Within r2SCAN with the gap of HSE06, with independent particles, Be2AlPSe2 (Cmc21) is found to have a highest principal refractive index n_max (450 nm) of 2.73. Within r2SCAN+rVV10, InGaAl2Sb4 (I-4, no. 82) is found to have an elastic shear modulus of 30 GPa and a Young's modulus E of 76 GPa. Within r²SCAN, W4Cu2Ga7Al2Ge (P-42m, no. 111) is found to have an atomic volume of 14 A^3/atom. Na2Ca2N (P-3m1, no. 164) was studied in r2SCAN+rVV10, where its theoretical density equals 1.64 g/cc, its decomposition energy ΔEd (compound minus competing phases) equals 8 meV atom⁻¹, its cohesive energy Ec equals 2.85 eV per atom and its N(EF) equals 0.34 per eV per atom.